At the PBEsol + non-self-consistent spin-orbit coupling on rescaled r2SCAN geometries level, a freestanding nanowire (growth direction [111], diameter 0.6 nm) of cubic Mo3Al (space group Pm-3n, No. 223) (longitudinal transport at 300 K, one 16-atom Al4Mo12 unit per period) (remark: not checked against measurements; functionals differ widely on its moments; its moments gain little, and may vanish with more k-points; run without spin, though it may be magnetic) shows a ballistic conductance of 0.827 G₀, a ballistic conductance per cross-sectional area of 0.229 ×10¹⁵ S/m², a ratio to the bulk's ballistic conductance per area of 0.465 and a ratio to the bulk's conductivity (at the same constant relaxation time) of 0.0924.